Computed values

Within r2SCAN, intrinsic part, bands filled at 300 K, AgTe5 (Cmcm) is found to have a spin-Hall conductivity (SHC) at the r²SCAN level of -251 ħ/e S/cm and a collinear spin Hall conductivity from r2SCAN with spins parallel to the spin current of 347 ħ/e S/cm. Within r2SCAN, intrinsic part, bands filled at 300 K, Y2BiTe3 (No. 115) is found to have a spin-Hall conductivity (SHC) at the r²SCAN level of -118 ħ/e S/cm and a collinear spin Hall conductivity from r2SCAN with spins parallel to the spin current of 228 ħ/e S/cm. Within r2SCAN, intrinsic part, bands filled at 300 K, ordered Ta0.5Nb0.5O (No. 166) is found to have a spin-Hall conductivity (SHC) at the r²SCAN level of -97 ħ/e S/cm and a collinear spin Hall conductivity from r2SCAN with spins parallel to the spin current of 47 ħ/e S/cm. Within r2SCAN, intrinsic part, bands filled at 300 K, Ti2WAl (No. 123) is found to have a spin-Hall conductivity (SHC) at the r²SCAN level of 93 ħ/e S/cm and a collinear spin Hall conductivity from r2SCAN with spins parallel to the spin current of 36 ħ/e S/cm. Bi3SbAs2 (No. 8) was studied in r2SCAN, intrinsic part, bands filled at 300 K, where its spin-Hall conductivity (SHC) at the r²SCAN level equals 458 ħ/e S/cm and its collinear spin Hall conductivity from r2SCAN with spins parallel to the spin current equals 338 ħ/e S/cm. Bi7Pt10O24 (No. 1) was studied in r2SCAN, intrinsic part, bands filled at 300 K, where its spin-Hall conductivity (SHC) at the r²SCAN level equals 297 ħ/e S/cm and its collinear spin Hall conductivity from r2SCAN with spins parallel to the spin current equals 338 ħ/e S/cm. Within r2SCAN, intrinsic part, bands filled at 300 K, WRe2 (No. 194) is found to have a spin-Hall conductivity (SHC) at the r²SCAN level of -640 ħ/e S/cm and a collinear spin Hall conductivity from r2SCAN with spins parallel to the spin current of 77 ħ/e S/cm. Within r2SCAN, intrinsic part, bands filled at 300 K, IrPt3Cu4As (No. 38) is found to have a spin-Hall conductivity (SHC) at the r²SCAN level of 535 ħ/e S/cm and a collinear spin Hall conductivity from r2SCAN with spins parallel to the spin current of 351 ħ/e S/cm. NaW3Te3 (P63/m) was studied in r2SCAN, intrinsic part, bands filled at 300 K, where its spin-Hall conductivity (SHC) at the r²SCAN level equals -5 ħ/e S/cm and its collinear spin Hall conductivity from r2SCAN with spins parallel to the spin current equals 17 ħ/e S/cm. Mg2Ta3In3Bi7 (No. 129) was studied in r2SCAN, intrinsic part, bands filled at 300 K, where its spin-Hall conductivity (SHC) at the r²SCAN level equals 111 ħ/e S/cm. Within r2SCAN, intrinsic part, bands filled at 300 K, Nb3Bi (Pm-3n) is found to have a spin-Hall conductivity (SHC) at the r²SCAN level of -793 ħ/e S/cm and a collinear spin Hall conductivity from r2SCAN with spins parallel to the spin current of 0 ħ/e S/cm. Within r2SCAN, intrinsic part, bands filled at 300 K, HgBiSb (No. 8) is found to have a spin-Hall conductivity (SHC) at the r²SCAN level of 280 ħ/e S/cm and a collinear spin Hall conductivity from r2SCAN with spins parallel to the spin current of 279 ħ/e S/cm. Within r2SCAN, intrinsic part, bands filled at 300 K, Ta3Zn2InC (Fd-3m) is found to have a spin-Hall conductivity (SHC) at the r²SCAN level of -1325 ħ/e S/cm and a collinear spin Hall conductivity from r2SCAN with spins parallel to the spin current of 0 ħ/e S/cm. Within r2SCAN, intrinsic part, bands filled at 300 K, Ta3AuAl2C (No. 227) is found to have a spin-Hall conductivity (SHC) at the r²SCAN level of -784 ħ/e S/cm and a collinear spin Hall conductivity from r2SCAN with spins parallel to the spin current of 0 ħ/e S/cm. PbBi8Sb4As3 (No. 160) was studied in r2SCAN, intrinsic part, bands filled at 300 K, where its spin-Hall conductivity (SHC) at the r²SCAN level equals 471 ħ/e S/cm and its collinear spin Hall conductivity from r2SCAN with spins parallel to the spin current equals 388 ħ/e S/cm. Within r2SCAN, intrinsic part, bands filled at 300 K, Ta2CdC (No. 194) is found to have a spin-Hall conductivity (SHC) at the r²SCAN level of -948 ħ/e S/cm and a collinear spin Hall conductivity from r2SCAN with spins parallel to the spin current of 16 ħ/e S/cm.